Simulation summary

With HSE06, we obtain for Te on S's site in galena (PbS) (Fm-3m) a nearest-neighbor Te-Pb distance (charge state 0) of 3.10 Å and a Te displacement from the ideal lattice site, charge state 0 of 0.01 Å.